Computed values

PdSi$_4$Ti$_3$ (space group Pmmm), at 16 gigapascals by r²SCAN => theoretical E$_g$ 0.00 eV
LuO$_3$Y (space group P3m1), uniaxial [0001] strain of +1.6% by PBEsol => average transverse strain -0.382 %
Al$_3$B$_5$N$_8$ (space group Pmm2), at 3 gigapascals by rev-vdW-DF2 => a 5.436 Å, cell length b 5.854 Å, cell parameter along the c axis 4.817 Å, ρ$_{calc}$ 2.676 g cm⁻³, mean nearest-neighbour (NN) spacing 1.515 Å, shortest bond length from B to its first coordination sphere 1.383 Å
CHfNZr (space group P2/m), relaxed from P2/m polymorph 1 by SevenNet-0 (machine-learned potential) => E$_{form}$ -1.40 eV atom⁻¹
wurtzite mercury selenide by r2SCAN+D4 => theoretical E$_g$ 0.00 eV [experiment: HgSe (F-43m): band gap 0.0 eV (zero-gap material)]
Al$_2$C$_6$Cr$_3$Ta$_5$ (space group P3m1) by PBE => atomic volume 12.0 Å3/atom
gallium antimonide (space group I$\bar{4}$m2), uniaxial [110] strain of -0.75% by LAK => atomic volume 25.2 Å3/atom
Ge$_3$Ni$_4$Si (space group Cm) by PBEsol => atomic volume 12.8 Å3/atom
VAsCl (space group Amm2), -2.4% uniaxial strain along [001] by PBE+D3(BJ) => atomic volume 17.6 Å3/atom
PbCdO2 (space group C2/m) by HSE06@PBE => theoretical minimum direct band gap 2.254 eV
LiIn (space group Pm-3m) by PBE+D3(BJ) (remark: without LO-TO splitting) => ω$_{max}$(Γ) 313 cm-1
zinc metasilicate (space group C2/m) by vdW-DF2 => theoretical minimum direct band gap 2.605 eV